r2SCAN+rVV10 gives a gain peak (mostly the symmetric C-H stretch of CH3 bonded to C) in the infrared difference spectrum (after less before, reacting groups only, field normal to the surface, 20 cm-1 line width) of the step O-H* + Ru(EtCp)(dmpd) → O-Ru(dmpd)* + EtCpH (dmpd = 2,4-dimethylpentadienyl) on Q³ α-cristobalite SiO$_2$(101) surface (4.9 SiOH nm⁻²) (1.6 nm² surface cell) (remark: not checked against measurements; the product may have lower forms) an infrared intensity gained (per cell, as that of one line of the same height) of 10 km/mol.